{"compound": "orthorhombic Sr2Pt", "space_group": "#62", "system": "(1 0 1) face", "method": "DFT (r2SCAN)", "surface energy σ [J/m2]": 0.39}
{"compound": "Zr9Mo4O3", "space_group": "P63/mmc", "system": "(21-30) surface", "method": "DFT (r2SCAN)", "surface energy σ [J/m2]": 2.10}
{"compound": "GdAl23TiSi5O48", "space_group": "Pm", "system": "(20-1) surface", "method": "DFT (r2SCAN)", "surface energy σ [J/m2]": 1.30}
{"compound": "tetragonal ZrAu2", "space_group": "#139", "system": "(1 1 0) face", "method": "DFT (r2SCAN)", "surface energy σ [J/m2]": 1.21}
{"compound": "monoclinic ordered TiGe0.25Si0.75", "space_group": "#11", "system": "(0 1 4) face", "method": "DFT (r2SCAN)", "surface energy σ [J/m2]": 1.47}
{"compound": "tetragonal Zn3BeSe4", "space_group": "#121", "system": "(1 0 2) face", "method": "r²SCAN+rVV10", "surface energy σ [J/m2]": 0.58}
{"compound": "orthorhombic HfSnO4", "space_group": "#47", "system": "(3 1 1) face", "method": "DFT (r2SCAN)", "surface energy σ [J/m2]": 1.67}
{"compound": "rhombohedral La2Co5Ga2", "space_group": "#166", "system": "(10-11) face", "method": "DFT (r2SCAN)", "surface energy σ [J/m2]": 1.24}
{"compound": "tetragonal Ba2Rh2Cu4P5", "space_group": "#139", "system": "(0 0 1) face", "method": "DFT (r2SCAN)", "surface energy σ [J/m2]": 0.76}
{"compound": "orthorhombic Ag8GeS6", "system": "(2 1 0) face", "method": "DFT (r2SCAN)", "remark": "perhaps lowered by a distortion", "surface energy σ [J/m2]": 0.39}
{"compound": "monoclinic GdBi6Ge5SbTe14", "space_group": "#8", "system": "(0 0 1) face", "method": "r²SCAN+rVV10", "surface energy σ [J/m2]": 0.16}
{"compound": "tetragonal InBAs2", "space_group": "#122", "system": "(1 1 0) face", "method": "r²SCAN+rVV10", "surface energy σ [J/m2]": 0.86}
{"compound": "Sb7Te", "space_group": "R-3m", "system": "(10-17) surface", "method": "r²SCAN+rVV10", "surface energy σ [J/m2]": 0.40}
{"compound": "tetragonal W24Mo3TcGeAs", "space_group": "#99", "system": "(0 0 1) face", "method": "DFT (r2SCAN)", "surface energy σ [J/m2]": 0.55}
{"compound": "orthorhombic HfTa2Nb2W12Os2", "space_group": "#65", "system": "(2 0 1) face", "method": "DFT (r2SCAN)", "surface energy σ [J/m2]": 3.34}
{"compound": "monoclinic TlAg47S24", "space_group": "#10", "system": "(0 1 0) face", "method": "DFT (r2SCAN)", "surface energy σ [J/m2]": 0.38}
{"compound": "cubic CaSc3Rh8Ga4", "space_group": "#221", "system": "(1 0 0) face", "method": "DFT (r2SCAN)", "surface energy σ [J/m2]": 1.85}
{"compound": "cubic Na3CuCdMo3O12", "space_group": "#206", "system": "(1 1 0) face", "method": "DFT (r2SCAN)", "remark": "perhaps lowered by a distortion", "surface energy σ [J/m2]": 0.58}
{"compound": "tetragonal Na5TaWSe8", "space_group": "#81", "system": "(1 1 0) face", "method": "r²SCAN+rVV10", "surface energy σ [J/m2]": 0.28}
{"compound": "monoclinic La2AlIrO6", "space_group": "#14", "system": "(0 1 2) face", "method": "DFT (r2SCAN)", "remark": "may be polar", "surface energy σ [J/m2]": 1.74}
{"compound": "triclinic Sb4OS3Br4", "space_group": "#1", "system": "(1 0 0) face", "method": "DFT (r2SCAN)", "surface energy σ [J/m2]": 0.09}
{"compound": "wurtzite BP", "system": "(11-20) face", "method": "r²SCAN+rVV10", "surface energy σ [J/m2]": 1.95}
{"compound": "SrYMgTaO6", "space_group": "Pc", "system": "(112) surface", "method": "DFT (r2SCAN)", "surface energy σ [J/m2]": 1.45}
{"compound": "Rh6RuTe8", "space_group": "P-3m1", "system": "(10-11) surface", "method": "r²SCAN+rVV10", "surface energy σ [J/m2]": 0.77}